Computed values

According to HSE06, the HgS2Sn (100) surface (space group P-1, #2) (7.5 Å film) (remark: doubtful) has a work function of 4.98 eV.
At the PBEsol level, the (10-10) surface of PdNiSn2 (space group P-3m1) (13.9 Å film) shows a work function of 4.24 eV.
According to HSE06, the Au4In (100) surface (space group I4/m, #87) (6.6 Å film) has a work function of 4.62 eV.
According to PBEsol, the Al2CoRh (110) surface (space group Fm-3m, #225) (12.3 Å film) has a work function of 4.96 eV.
According to r²SCAN, the (10-10) surface of ZrTaAlC (space group P63mc) (8.2 Å film) has a work function of 4.03 eV.
At the PBEsol level, a slab model of the (110) surface of MoPdV2 (about 11 Å thick, with Pt for the outermost Pd) shows a work function of 4.72 eV.
At the r²SCAN level, the Hf2N4NbTi (11-20) surface (space group R3m, #160) (4.7 Å film) shows a work function of 3.43 eV.
At the r²SCAN level, the (100) surface of Eu5Pd2 (space group C2/c) (8.2 Å film) shows a work function of 2.45 eV.